formula, space group, theory, remark, formation energy per atom [eV atom⁻¹]
Ta2P, P-62m, revTPSS, -, -0.7
TiMoC, Cm, LDA, doubtful: it includes the strain energy of another functional's geometry, -0.5